Calculated properties

Within DD-r2SCAN, Ge on Si's site next to Pt on Si's site in diamond cubic Si (space group Fd-3m) (net spin 0 μB at charge 0 and 1 μB at charge -1) (remark: the spin is unsure; the pair isn't bound at some charges) is found to have an acceptor ionization energy (0/−) of 0.90 eV and a (0/−) thermodynamic transition level below the conduction band edge of 0.25 eV.
The Mg_In–Va_P pair in zinc blende indium phosphide (charge +2, atom: Mg with 3 P at 2.44 Å, part of the defect) was studied in HSE06 ΔSCF on r2SCAN geometries (remark: such values missed their lab check, which had only other elements; one k-point can split like atoms by about 0.3 eV; the frozen core may make Mg's shifts 10 to 20% too large), where its Mg 2p core-level binding energy shift relative to substitutional Mg on the In site in charge state -1 equals 1.37 eV.
The ligand transfer F* + HBr → Br* + HF, which hands Br to a top Mg atom (originally bonded to 5 F) on MgF2 (110) (1.58 nm² surface cell) was studied in r2SCAN+rVV10 (remark: the ligand ends on another atom), where its r(Br-Mg) in the product, atoms meant to bond equals 3.91 Å.
low-density amorphous InGaZnO4 (mass density 5.24 g/cm³) containing an O_i defect (site mean) was studied in HISS + transition-state theory with r2SCAN prefactors (remark: a learned potential made the glass; not checked against measurements; it may sooner change its charge at some sites; a lower hop is often missed), where its log10 of the lowest-barrier hop rate per second, charge -2, spare oxide ion moving on, at 100 °C equals -0.6, its log10 of the lowest-barrier hop rate per second, charge -2, spare oxide ion moving on, at 250 °C equals 3.2 and its log10 of the lowest-barrier hop rate per second, charge -2, spare oxide ion moving on, at 400 °C equals 5.3.
Within r2SCAN+rVV10, the etch step (*Ge)2GeI2 → the surface without it + GeI2(g) (GeI2 leaving; once the site has reacted with 1 HI) on dimerized Ge(100)-(2×1) with one terminal Ge-H bond per dimer atom (1.28 nm² surface cell) (remark: the saddle may be that of another motion) is found to have a Ge-Ge distance at the transition state (a bond that the reaction breaks, shorter of two) of 3.46 Å and a Ge-Ge distance at the transition state (a bond that the reaction breaks, longer of two) of 5.10 Å.
thermal atomic layer deposition of NiAl from Ni(CO)4, followed by AlI3 and then H2, on the Al-terminated NiAl(100) surface (doses: 10 Pa for 2 s then 100 Pa for 10 s then 100 Pa for 10 s, with 5 s purges) was studied in a mean-field microkinetic model on optB88-vdW//rev-vdW-DF2 (worse than guessing on published processes) (remark: this model missed its lab check; growth from the precursor alone may be false; the model has no sink for the precursor's carbon, so any that stays limits growth; saturation is unsure, as dense layers rebuild the surface; unlimited, CVD-like growth from an endless supply of gas, off the film's composition; not yet steady), where its net growth per cycle (GPC) of Al at 400 °C equals 0.34 atoms/nm² and its net growth per cycle (GPC) of Ni at 400 °C equals 86 atoms/nm².
Within r2SCAN with a full core hole, an O atom (of a hydroxyl; neighbours In at 2.09 Å (which has 5 O), In at 2.16 Å (6 O); H at 0.986 Å; 0.99 Å from the defect) at interstitial H (charge +1; as a hydroxyl; nearest metals Ga at 2.4 Å, In at 2.5 Å, In at 2.5 Å, Zn at 2.7 Å and Ga at 2.9 Å) in amorphous In-Ga-Zn oxide (In:Ga:Zn = 1:3:2) (1 eV broadening, energy scale calibrated to ZnO's measured peak) (remark: not checked against measurements; a learned potential made the glass) is found to have an O K-edge XANES peak height (absolute cross section, peak 1 of 4) of 0.64 Mb, a σ_peak (O K-edge, 2nd of 4 peaks) of 1.23 Mb, a photoabsorption cross-section σ at the 3rd of 4 O K-edge peaks of 1.04 Mb and a photoabsorption cross-section σ at O K-edge peak 4 of 4 of 0.44 Mb.
Ta_Al in zinc blende aluminum phosphide (space group F-43m) (defects of charge +2 at 1 × 10²⁰ cm⁻³, no scattering by free electrons or holes) was studied in r2SCAN + T-matrix and Boltzmann transport (remark: this method missed its lab check on dopants that give free carriers; the defect's scattering is probably a little low), where its average defect scattering rate of 1 THz phonons from the force-constant difference alone equals 0.15 ns⁻¹, its average defect scattering rate of 1.5 THz phonons from the force-constant difference alone equals 0.83 ns⁻¹, its average defect scattering rate of 2 THz phonons from the force-constant difference alone equals 2.9 ns⁻¹, its average defect scattering rate of 3 THz phonons from the force-constant difference alone equals 20 ns⁻¹, its average defect scattering rate of 4 THz phonons from the force-constant difference alone equals 53 ns⁻¹ and its average defect scattering rate of 6 THz phonons from the force-constant difference alone equals 64 ns⁻¹.
a shorted thin-film capacitor of wurtzite-structured Al0.67Sc0.33N(0001) with Ti-terminated TiN(111) as top and bottom electrodes (8 cation planes thick, ordered alloy with zigzag chains of the rarer cation, rock-salt TiN strained to fit the film, single domain, with Si in place of all the outermost cations at its top interface, polarized toward the top interface) was studied in TASK on r2SCAN+rVV10 geometries (remark: not checked against measurements; the electrode is strained by up to 5.6%), where its normal component of the electric field within the film (negative if directed against the polarisation) equals 8.3 MV/cm.
Within binary-encounter-Bethe (BEB) theory on G0W0 levels//ωB97X-D3(BJ), gaseous Cu(acac)(C2Me2) (name: (acetylacetonato)(2-butyne)copper) (remark: not checked against measurements) is found to have a ⟨σ_ion v⟩ for Maxwellian electrons at kT_e = 2 eV of 9.1e-16 m³/s, a ⟨σ_ion v⟩ for Maxwellian electrons at kT_e = 3 eV of 6.2e-15 m³/s, a ⟨σ_ion v⟩ for Maxwellian electrons at kT_e = 5 eV of 3.7e-14 m³/s and a ⟨σ_ion v⟩ for Maxwellian electrons at kT_e = 10 eV of 1.9e-13 m³/s.
Within HSE06 on r2SCAN geometries, an O atom (bonded to 2 Ga and 1 Zn; 2.63 Å from the defect) (the higher in coupling of 2 such) at an O vacancy with one H 3.7 Å away (charge -1; as H on metal; the missing O was bonded to 2 Ga and 1 Zn; the metals nearest to the vacant site are Zn at 1.4 Å, In at 1.9 Å, Zn at 2.3 Å, Ga at 3.0 Å and Zn at 3.3 Å) in amorphous indium gallium zinc oxide with an atomic ratio of In:Ga:Zn = 1:1:2 (remark: such values missed their lab check; a learned potential made the glass; metals trap two of the electrons, and in HSE06 such forms are almost never as stable as charge +1) is found to have a ¹⁷O QCC (C_Q) of 6.33 MHz.
the gas-phase oxidative addition Ru(CH2CHCH2)2 + Si2H6 → Ru(CH2CHCH2)2(SiH3)2 was studied in r2SCAN-D4//ωB97X-D3(BJ) (remark: the same calculation in ωB97M-V missed its lab check on activation energies), where its enthalpy change at 298 K from the separated reactants to the singlet activated complex of step 2 of 2 equals -132.3 kJ/mol.